Calculated properties

Crystal, Space group, Method, Remark, Bulk modulus B_0 [GPa]
CoIr3Pt8, C2/m, PBEsol, -, 304
LiLa2AuO2Se2, P-4m2, LDA, -, 82
Sc5C, R-3m, PET-OMAD-S (machine-learned potential), -, 58
KCP, Cc, PET-OMat-S (machine-learned potential), doubtful: it relaxed to a cell whose proportions differ from the given one's by over 8%, 7
Ti6Ga2As, P-62m, PET-OMAD-S (machine-learned potential), -, 121
InGaBSb3, Cc, PET-MAD-S 1.6 (machine-learned potential), -, 58
BaAg2SnO4, I222, PBEsol, -, 72
Mg3Cd3Zn2O8, P4mm, PBEsol, -, 152
HgZn4TeS4, P1, r2SCAN, -, 67
MgPbP2O8, C2/m, PBEsol, -, 75
Al4NPAs2, P-42m, GFN1-xTB (tight binding), -, 72
AgAlSiO4, I-4, r2SCAN, -, 82
Ge2Sn3, Imma, PBEsol, -, 49
MgCd3STe3, P3m1, MACE-MPA-0 (machine-learned potential), -, 36
NiPtCuAl, Pmmm, PBEsol, -, 205
Sc3In2Al, P4/mmm, PBEsol, -, 76
Zr4Ga3Si5, Cm, PBEsol, -, 127
La2PdAgGe2, P-6m2, MACE-MPA-0 (machine-learned potential), -, 65
Al6SbAsTe4, C2/m, r2SCAN, -, 62
MgLa2Y, P4mm, PBEsol, -, 33
PbGe3O8, Cmmm, LDA, -, 226
TaPtGa, P63/mmc, HSE06, -, 217
Rb2CrH5, P4/mmm, PET-OMat-S (machine-learned potential), not the ground state, 19
Nb3Cu, Pm-3n, PET-OMAD-S (machine-learned potential), -, 153
Ba3SrBr4I4, I4mm, PBEsol, -, 27
MnCo4Tl2In, Pmmm, r2SCAN, doubtful, 105
Zn8S5Te3, P3m1, PET-MAD-S 1.6 (machine-learned potential), -, 62
TiV2Mo9, Immm, PET-MAD-S 1.6 (machine-learned potential), -, 180
CrZrCN, R3m, PET-OMat-S (machine-learned potential), not the ground state, 232
Cr6S, P-31m, PBEsol, -, 217
CaMgSc4In6, C2/m, PBEsol, -, 61
Li2BaTiO4, I-42m, rigid-ion Morse (force field), -, 73